Computed values

1. bare monoclinic WO3(001), etch step SOCl2(g) → 2 Cl (each on 1 W) + SO (on 1 O) (SOCl2 breaking its S-Cl bond), 1.08 nm² cell: r2SCAN+rVV10 zero-point correction to the activation barrier (from the adsorbed state) -0.01 eV, zero-point correction to the transition-state energy (relative to the separated reactants) 0.02 eV, zero-point correction to the adsorption energy before reaction 0.03 eV, zero-point correction to the reaction energy (from the separated reactants to the product) 0.05 eV